diamond-cubic Ge, Hᵢ–V_{Ge} center, at the measured lattice, charge 0, spin 1/2, about Cs symmetry, nucleus: Ge with 3 Ge at 2.46 to 2.48 Å and 1 H at 2.75 Å, with the most spin | r2SCAN on HSE06 geometries (remark: probably depends on the cell's size; sensitive to the k-mesh; rough, as it's sensitive to the k-mesh; the isotropic part lacks core polarization) | isotropic ⁷³Ge hyperfine constant: -149 MHz | anisotropic ⁷³Ge hyperfine coupling constant b (A∥ = a + 2b): -14.4 MHz